Calculated properties

Calculations on rocksalt silver(I) chloride (space group Fm-3m, No. 225) (started as P21/m) with DFT-PBEsol yield an energy relative to the rock-salt phase of 0.01 meV/atom.
With DFT-PBE, we obtain for h-magnesia (remark: doubtful: it includes the strain energy of another functional's geometry) an energy relative to the rock-salt phase of 36.01 meV/atom.